| crystal | space group | theory | cell volume per atom [Å^3/atom] |
|---|---|---|---|
| MgPt6Zn | Fm-3m | PET-OMAD-S (machine-learned potential) | 14.8 |
| Sc2Ru3Sn | No. 65 | DFT (PBEsol) | 15.9 |